Computed values

[HISS] Si dangling bond (backed by three O) with added OH near the interface of SiO2 on the polar faces of 4H-SiC, 4.6 Å into the amorphous SiO₂ from interface 1, the Si face (0001) of 4H-SiC against SiO₂ (remark: one site in one model; the site was built around H, so may be tight; a lower structure may be missing; not checked against measurements): BE relative to a free OH radical (positive = bound), charge state 0 initial and final = 5.99 eV, binding energy (positive if bound) relative to a free OH radical (Fermi level at the VBM of 4H-SiC) = 3.58 eV, binding energy (positive if bound) relative to a free OH radical (Fermi level at mid-gap of 4H-SiC) = 5.41 eV, binding energy (positive if bound) relative to a free OH radical (Fermi level at the CBM of 4H-SiC) = 5.94 eV
[r²SCAN] amorphous InGaZnO4 of low density (4.75 g/cm³), interstitial H (charge 0; as H on metal; nearest metals Zn at 1.6 Å, Ga at 3.5 Å, Ga at 4.1 Å, Ga at 4.2 Å and In at 4.4 Å) (remark: not checked against measurements; a learned potential made the glass; this form is never the stable one in HSE06): RMS field spread σB of the whole In, Ga and H EPR hyperfine pattern about its center of gravity = 14.3 mT, root-mean-square width of the entire electron spin resonance spectrum arising from indium, gallium and hydrogen hyperfine interactions (neglecting the nucleus that broadens it most) = 8.1 mT, unpaired-spin participation ratio relative to the cell size (about 170 atoms) = 0.035
[GGA-PBEsol] Rh-Al compound RhAl (#221), randomly distributed substitutional Al on Rh sites, c = 11.8/100 per lattice site, or 24% relative to Rh sites only (remark: a cell changed shape, which a film might not allow): r.m.s. atomic displacement √⟨u²⟩ relative to the lattice sites = 0.18 Å, largest principal strain against the perfect crystal at equal volume (in any cell, uncertain by up to 2 points) = 4.4 %
[RPBE//r²SCAN+rVV10] Si(111) slab with H surface coverage of 15.6 atoms per square nanometre, built from the bare (2×2) surface with adatoms and rest atoms, removal of one surface atom as SiH4(g), surface unit cell of 1.53 nm² (remark: not checked against measurements; a rebuilt layer, which a real surface needn't reach; an upper bound): energy cost of removal at the easiest site found, with any ligands abstracted from the surface = 0.22 eV